First-principles data

[HSEsol] SiGe₄C₃ (#121), (100) in-plane biaxial strain of +4.5%, no out-of-plane cell relaxation: calculated band gap = 0.81 eV